r²SCAN predicts that the Y_La defect in hexagonal La2O3 [P-3m1, #164] has a Bader charge of the Y atom in charge state +2 of 2.20 e and a Bader charge of the Y atom in charge state 0 of 2.20 e.